formula & space group & case & functional & result \\
\hline
orthorhombic Ti2AlSi3 & Amm2 & - & r2SCAN & per-atom electron population of the occupied Ti(3d) states 3.2; occupied Ti 3d band centre relative to EF -2.05 eV; per-atom electron population of the occupied Al(3p) states 2.1; occupied Al 3p band centre relative to EF -4.51 eV; per-atom electron population of the occupied Si(3p) states 2.9; occupied Si 3p band centre relative to EF -3.92 eV \\
triclinic K4PoO4 & P-1 & - & r2SCAN & average QTAIM charge of K 0.82 e; average QTAIM charge of Po 2.00 e; average QTAIM charge of O -1.32 e \\
skutterudite SrRu4Sb12 & - & 121Sb Mössbauer parameters & r2SCAN & δIS (Sb, rel. to InSb) -0.33 mm/s; nuclear quadrupole coupling constant of antimony 7.97 mm/s; electric field gradient (EFG) Vzz at antimony nuclei -18.2 ×10²¹ V/m²; electric field gradient asymmetry η at the antimony nucleus 0.51 \\
Co3In2O8 & C2/m & - & r2SCAN+U & C46 -4.9 GPa \\